{"compound": "Ir(EtCp)(COD)/O3/H2 thermal ALD process for Ir on Ir(211)", "system": "doses: 10 Pa for 2 s then 100 Pa for 10 s then 100 Pa for 10 s, with 5 s purges, cod: 1,5-cyclooctadiene", "method": "a mean-field microkinetic model on rev-vdW-DF2 (worse than guessing on published processes)", "remark": "this model missed its lab check; every site acts as a step edge in the model; the precursor already loosens a ligand as it lands; the model has no sink for the precursor's carbon, so any that stays limits growth; no growth of Ir, with solid C favoured; that may be false, as this functional puts deposition too far uphill", "net growth per cycle (GPC) of Ir at 100 °C [atoms/nm²]": 0.00}